First-principles data

| Formula | Space group | Case | Functional | Calculated band gap [eV] |
|---|---|---|---|---|
| MgCdSe$_2$ | P$\bar{4}$m2, no. 115 | (001) in-plane biaxial strain of -1.2% | r²SCAN+SOC | 1.92 |
| ZnCdGa$_4$O$_8$ | C2/m, no. 12 | - | r²SCAN+D3(BJ) | 1.65 |